Simulation summary

GeSi2 (#141), +0.8% biaxial strain parallel to (001)
functional: Tersoff (force field)
average volume per atom: 21.0 A^3/atom

MoAu3 (#166)
functional: GGA-PBEsol
elastic stiffness c13: 147.8 GPa
elastic stiffness c33: 281.8 GPa
elastic stiffness c44: 40.03 GPa
VRH Poisson's ratio: 0.429
polycrystalline longitudinal sound velocity: 3.714 km s⁻¹
polycrystalline transverse sound velocity: 1.311 km s⁻¹

Ca2CuSi (#225), in the unit cell of Ca2AgSi
functional: HSE
computed bandgap: 0.00 eV

Zn2Si (Immm)
functional: HISS
near-Fermi-level density of states (DOS, window half-width ≈ 0.2 eV): 0.275 states/eV per atom
Fermi-surface average of v_F: 13.78 10⁵ m/s

LiMoOsGa (#216)
functional: r²SCAN
computed bandgap: 0.00 eV

YAlSi2 (#164)
functional: GGA-PBEsol
VRH shear modulus G: 42.62 GPa
isotropic Young's modulus in the Voigt–Reuss–Hill (VRH) scheme: 109.8 GPa
elastic stiffness c11: 146.3 GPa
elastic stiffness c12: 73.42 GPa
elastic stiffness c13: 55.02 GPa
elastic stiffness c33: 126.2 GPa

RuRh3 (#221)
functional: HSE
near-Fermi-level density of states (DOS, window half-width ≈ 0.4 eV): 0.881 states/eV per atom

IrIn6 (#123), under 1 GPa
functional: r²SCAN
remark: doubtful
near-Fermi-level density of states (DOS, window half-width ≈ 0.2 eV): 0.463 states/eV per atom

PdNi2In (#123)
functional: HSE03
remark: doubtful: it relaxed to a cell whose proportions differ from the given one's by over 8%
average volume per atom: 14.7 A^3/atom

Pb4SSe2Te (R3m)
functional: r2SCAN+SOC
harmonic average of the effective mass of holes over crystal directions: 0.599 m0

SnSi3 (#156), +1.5% (0001) biaxial strain, out-of-plane dimension fixed
functional: PET-OMAD-S (machine-learned potential)
strain-induced change in total energy: 5.343 meV per atom
mean in-plane stress σ_∥ (positive = tensile): 2.385 GPa

CsBH4 (#216)
functional: HSE
unit-cell parameter a: 7.363 Å
ρ: 2.458 g/cc
average nearest-neighbor distance ⟨d_NN⟩: 1.546 Å
experiment: CsBH4 (cubic, Fm-3m): density 2.404 g/cm³